DFT results

Q: What does PBEsol give for Pt at the Σ5 (210)[001] symmetric tilt grain boundary in fcc Rh (one solute atom per 0.81 nm²) (remark: the same calculation in r2SCAN missed its lab check)?
A: The E_seg at the most favorable segregation site, relative to a substitutional site in bulk Rh (negative if bound) is -0.28 eV.

Q: What does rev-vdW-DF2//r2SCAN+rVV10 give for the reaction OH* + tBuOH → OtBu* + H2O (surface group's replacement) on hydroxylated hexagonal La2O3(0001), with 10.0 OH per nm² (1.20 nm² cell) (remark: not checked against measurements; the product isn't quite the equation's)?
A: The reaction energy from separated reactants to separated products is 0.08 eV, the reaction energy from separated reactants to adsorbed products, before desorption is -0.61 eV and the product desorption energy is 0.69 eV.

Task: estimate the PBEsol on r2SCAN+rVV10 geometries result for a free-standing Hf0.5Zr0.5O2 slab (parent phase: antipolar orthorhombic Pbca, orientation: (100), cation layers: 6) (indexed with a = 10.0 Å, b = 5.2 Å, c = 5.1 Å, Hf and Zr on alternating planes, each surface with 1 × (2 Cl in place of one O) per 27 Å²) (remark: not checked against measurements).
Answer: surface energy (mean of both faces, relative to the crystal and free HCl and H2O at 0 K) 0.99 J m⁻², energy above the monoclinic bulk (space group P21/c), with HCl and H2O referenced to the free molecules at 0 K 313.9 meV per cation, parent bulk phase energy with the monoclinic (P21/c) bulk set to zero 40.9 meV per cation and vacuum-level difference ΔE_vac between the two sides (absolute value) 0.00 eV

Task: estimate the LAK on r2SCAN geometries result for an O atom (bonded to 1 In and 3 Zn; 3.54 Å from the defect) at an O vacancy holding two H (charge 0; as two H on metals; the missing O was bonded to 1 In and 3 Zn; nearest metals In at 2.0 Å, Zn at 2.1 Å, Zn at 2.1 Å, Zn at 2.3 Å and In at 3.3 Å) in amorphous indium zinc oxide with an atomic In:Zn ratio of 1:3 (remark: such values missed their lab check; a learned potential made the glass).
Answer: ¹⁷O C_Q 2.39 MHz

Task: estimate the HSE06 result for Mn on Si's site in zinc-blende SiGe (F-43m) (an ordered alloy, charge +1, spin 1, about Td symmetry, nucleus: Si with 4 Ge at 2.40 Å, 6.8 Å from the atom with the most spin, mean of 12 alike) (remark: may be spin-contaminated).
Answer: atomic spin population (Voronoi partitioning) -0.001 electrons

Q: What does rev-vdW-DF2 give for an ordered monolayer of the sulfonic acid C10H5F17O3S (R-SO3H → RSO3* + H*, R = 1H,1H,2H,2H-perfluorodecyl, H* on a surface anion) on clean rutile GeO2(110) (2.8 molecules per square nanometre, with 1 in the computational cell) (remark: not checked against measurements; sensitive to the slab's thickness)?
A: The reaction energy per molecule relative to the uncoated surface and gas-phase molecules (negative = favorable) is -2.96 eV and the energy change per unit area on reaction of the gas with the uncoated surface (negative if energy is released) is -8.3 eV/nm².

Q: What does HISS give for interstitial oxygen near the interface between amorphous HfO2 and the underlying amorphous Al2O3 (at a depth of 0.3 Å in amorphous Al2O3 from interface 2, first shell of 2 Al + 1 Hf for defect charge 0 and 2 Al + 1 Hf for -2) (remark: one site in one model; includes a wider rearrangement of the stack; the defect moves or rebonds away from this site; not converged with the cell's size; the same calculation in HSE06 missed its lab check)?
A: The thermodynamic charge-state transition energy (0/-2) measured from the valence band top of amorphous HfO2 is 2.46 eV.

Task: estimate the r2SCAN on r2SCAN+rVV10 geometries result for one triplet O2 molecule in SiOₓ glass (x = 1.75, simulated as Si40O70) (guest in the most stable position of one cell, its centre 3.26 Å from the nearest atom of the empty glass, nearest guest–host pair O–O at 3.21 Å) (remark: not checked against measurements; the glass is a bond-switching model; the search can miss sites where the gas takes an electron or reacts).
Answer: solution energy E_sol (gas-phase reference, negative = bound) -0.11 eV

Q: What does PBE0-D3(BJ)/SMD//B3LYP-D4 give for breaking of the Si-C linkage in Si(OH)2F-CH2SiH3 (model of SiC or SiCO) by two HF molecules, aqueous (associative mechanism, 3 additional explicit waters, preformed etchant complex at 1 mol/L) (remark: this method missed its lab check; B3LYP-D4 and ωB97M-V disagree, so the saddle may be misplaced)?
A: The activation free energy at 25 °C (largest rise from the reactants or any earlier minimum) is 143.8 kJ/mol and the log10 of the reaction rate per bond in 1/s from the Eyring equation at 25 °C with the preassociated etchant complex at 1 M is -12.4.

Q: What does r2SCAN + one-dimensional multiphonon theory with HSE06 coupling give for a pair made of silicon substituting for hafnium and tungsten substituting for hafnium (Si(Hf)–W(Hf)) in monoclinic HfO2 (No. 14) (spin state with total moment 1 μB for defect charge +1 and 2 μB for defect charge 0, metastable form of the defect at charge 0) (remark: other routes probably dominate; near or past the s-wave limit, so it only shows fast capture; such values missed their lab check badly, and real capture can be far faster)?
A: The direct non-radiative multiphonon capture cross-section for electrons at 300 K, defect initially in charge state +1 is 3.9e-14 cm².

Task: estimate the HSE06 result for the C vacancy near the interface of an Al2O3 layer on 4H-SiC(0001) (within the 4H-SiC layer, 4.0 Å from its Si-polar (0001) face adjoining Al2O3 at interface 1, site bonded to 4 Si) (remark: one site in one model; shallow levels aren't counted).
Answer: trap charge state in equilibrium with EF at Ev of 4H-SiC 2 e and stable charge q for a Fermi energy at the 4H-SiC conduction-band edge -2 e

Q: What does RPBE//r2SCAN+rVV10 give for the reaction O-Mn(C5H5)* + NH3 → O-Mn(NH2)* + CpH (co-reactant's ligand exchange; following O-H* + MnCp2 → O-Mn(C5H5)* + CpH; the grafted Mn is bonded to one O and one OH of the surface) on OH-terminated α-cristobalite SiO2(101), 4.9 single SiOH/nm² (1.63 nm² supercell) (remark: r2SCAN+rVV10 missed its lab check on barriers; the reference surface isn't in its lowest form)?
A: The ΔE‡ (from the adsorbed state) is 1.09 eV, the transition-state energy relative to the separated reactants is 0.71 eV, the energy barrier of the reverse surface reaction, from adsorbed products is 0.50 eV and the energetic span δE, max(Ej − Ei) with state j after state i, desorption included is 1.09 eV.